Simulation summary

phonons alone in r²SCAN, at 300 K predicts that CaZn<sub>5</sub> (space group P6/mmm) has a mean free path of conduction electrons at room temperature with the r2SCAN meta-GGA of 10.9 nm.

phonons alone in r²SCAN, at 300 K predicts that Li<sub>2</sub>ScCu<sub>2</sub>As<sub>2</sub> (space group R-3m) has a mean free path of conduction electrons at room temperature with the r2SCAN meta-GGA of 6.8 nm.

phonons alone in r²SCAN, at 300 K predicts that LuZnSi (space group P-6m2) has a mean free path of conduction electrons at room temperature with the r2SCAN meta-GGA of 7.8 nm.

phonons alone in r²SCAN, at 300 K predicts that Lu<sub>2</sub>TcAg (space group P4/mmm) has a mean free path of conduction electrons at room temperature with the r2SCAN meta-GGA of 9.5 nm.

phonons alone in r²SCAN, at 300 K predicts that Zr<sub>2</sub>GeAsTe<sub>2</sub> (space group P-4m2) has a mean free path of conduction electrons at room temperature with the r2SCAN meta-GGA of 13.3 nm.

phonons alone in r²SCAN, at 300 K gives RbRuAs (space group P4/nmm) a mean free path of conduction electrons at room temperature with the r2SCAN meta-GGA of 10.5 nm.

phonons alone in r²SCAN, at 300 K predicts that CeIr (space group Cmcm) has a mean free path of conduction electrons at room temperature with the r2SCAN meta-GGA of 7.2 nm.

phonons alone in r²SCAN, at 300 K predicts that RhTe2 (space group Pnma) has a mean free path of conduction electrons at room temperature with the r2SCAN meta-GGA of 7.8 nm.

phonons alone in r²SCAN, at 300 K gives LaYAu2 (space group Amm2) a mean free path of conduction electrons at room temperature with the r2SCAN meta-GGA of 6.2 nm.

phonons alone in r²SCAN, at 300 K predicts that Pd5InAs (space group P4/mmm) has a mean free path of conduction electrons at room temperature with the r2SCAN meta-GGA of 28.9 nm.

phonons alone in r²SCAN, at 300 K predicts that Li<sub>2</sub>ZnGe (space group P6<sub>3</sub>/mmc) has a mean free path of conduction electrons at room temperature with the r2SCAN meta-GGA of 18.9 nm.

phonons alone in r²SCAN, at 300 K predicts that NaNbMoB<sub>6</sub> (space group R3m) has a mean free path of conduction electrons at room temperature with the r2SCAN meta-GGA of 24.0 nm.